Calculated properties

When a neutral oxygen monovacancy (VO) (site 3 of 3) in chromium trioxide (CrO3) (Ama2) (32-atom cell) is calculated with rVV10, the total spin magnetic moment of the cell is 2 μ_B and the maximum local spin moment is 0.479 μ_B.

We ran LDA on Ge2BiSbTe4Se (Cm) (remark: doubtful: the cell and its end members may not have kept one structure) and found that its mixing enthalpy with respect to Cm Ge2BiSbTe5 and Cm Ge2BiSbSe5 is 1.749 meV atom⁻¹.